DFT results

monoclinic HfO₂, Al–Nb defect pair (AlHf–NbHf), charge -1, spin 1/2, about C1 symmetry, nucleus: Hf with 7 O at 2.03 to 2.25 Å, 3.38 Å from the atom with the most spin | HSE06 | net unpaired spin inside the atomic Voronoi polyhedron 0.004 electrons | s-projected spin magnetization within the atom's PAW sphere 0.001 electrons | integrated d spin density inside the atomic PAW sphere 0.004 electrons
3C-SiC in F-43m, Cr on Si's site, 3C polytype, charge +1, spin 1/2, about D2d symmetry, nucleus: Si with 4 C at 1.88 to 1.89 Å, 4.36 Å from the atom with the most spin, mean of 4 alike | HSE06 | net unpaired spin inside the atomic Voronoi polyhedron 0.000 electrons
c-Si, substitutional W atom (WSi), charge -1, spin 1/2, about D2d symmetry, nucleus: Si with 4 Si at 2.36 Å, 6.66 Å from the atom with the most spin, mean of 8 alike | HSE06 | net unpaired spin inside the atomic Voronoi polyhedron 0.000 electrons